A rhenium-for-gold substitution in AuAl2 [Fm-3m] (chemical potentials bounded by the elemental phases or spontaneous vacancy formation, competing compounds not considered) was studied in PBEsol on r2SCAN geometries (remark: not checked against measurements), where its heat of solution of bulk rhenium at the Au-rich limit equals 2.23 eV and its heat of solution of bulk rhenium at the Al-rich limit equals 0.87 eV.

One Kr atom in HfAl2O5 in the amorphous state (most stable site in a single supercell, center 2.09 Å from the nearest unperturbed host atom, shortest guest–host distance d(Kr–O) = 2.62 Å) was studied in r2SCAN on r2SCAN+rVV10 geometries (remark: not checked against measurements; a learned potential made the glass; bonds of the glass change), where its dissolution energy (referenced to the free gas, negative if favorable) equals 3.16 eV.

A palladium-for-molybdenum substitution in MoC [P-6m2] (chemical potentials bounded by the elemental phases or spontaneous vacancy formation, competing compounds not considered) was studied in RPBE on r2SCAN geometries (remark: not checked against measurements), where its heat of solution of bulk palladium at the Mo-rich limit equals 3.13 eV and its heat of solution of bulk palladium at the C-rich limit equals 2.76 eV.

I bound to the Ni vacancy in Ni3Si [Pm-3m] (11 Ni and 1 Si around I, one Si hop giving V_Si + Si_Ni, vacancy E_f included, relative to I in I2(g) and removed Ni in its elemental phase) was studied in r2SCAN (remark: not checked against measurements), where its heat of solution without zero-point correction equals 5.07 eV and its solution energy E_sol including zero-point energy equals 5.10 eV.

Br trapped at a vacancy of Ir in IrSi [Pnma] (Br next to 6 Si and 1 Ir, including the vacancy's formation, Br taken from HBr with release of H2, removed Ir referred to the pure element) was studied in r2SCAN (remark: not checked against measurements), where its heat of solution without zero-point correction equals 4.80 eV and its solution energy E_sol including zero-point energy equals 4.81 eV.

Within r2SCAN+rVV10 on rescaled r2SCAN geometries, C bound to the Si vacancy in NiSi2 [Fm-3m] (C next to 4 Si, one Ni atom moved from its own site to a site of Si, including the vacancy's formation, C taken from diamond, removed Si referred to the pure element) (remark: not checked against measurements) is found to have a heat of solution without zero-point correction of 3.04 eV.

Within PBE0-D3(BJ) on r2SCAN+rVV10 geometries, one He atom in MgAl2O4 in the amorphous state (most stable site in a single supercell, center 2.67 Å from the nearest unperturbed host atom, shortest guest–host distance d(He–O) = 2.69 Å) (remark: not checked against measurements; a learned potential made the glass) is found to have a dissolution energy (referenced to the free gas, negative if favorable) of 0.03 eV.

Within PBEsol on r2SCAN geometries, an isolated In atom dissolved in a-SiOₓ of composition x = 1.75 (total charge +1, EF halfway between the band edges, sample mean over cells with the metal at each cell's lowest-energy site) (remark: not checked against measurements; the glass is a bond-switching model) is found to have a solution energy relative to bulk In of 1.28 eV and an incorporation energy relative to an isolated In atom of -1.44 eV.